[CCSD(T)//ωB97X-D3(BJ)] reaction SbHF2(g) → SbHF(g) + F(g) (remark: not checked against measurements): bond cleavage energy at 0 K = 4.71 eV
[ωB97M-V//ωB97X-D3(BJ)] gas-phase dissociation W(O)Me2 → WMe2 + O (remark: not checked against measurements; a ground state's spin is unsure): bond cleavage energy at 0 K = 7.62 eV
[ωB97M-V//ωB97X-D3(BJ)] gas-phase dissociation GaMe3(PH3) → GaMe2(PH3) + CH3 (remark: not checked against measurements): bond cleavage energy at 0 K = 3.27 eV
[CCSD(T)//ωB97X-D3(BJ)] gas-phase dissociation Ta(O)Me2 → TaMe2 + O (remark: not checked against measurements; spin-contaminated): bond cleavage energy at 0 K = 8.35 eV